Simulation summary

According to r²SCAN, an ErCoSi(100) slab in Pnma, #62 (Er termination above Co) has a surface formation energy of 1.82 J/m^2.